Within derived from the RPA on the volume (on r²SCAN's orbitals), Th3AsN3 (R-3) is found to have a mass of Th per volume by the RPA of 7.61 g/cm³.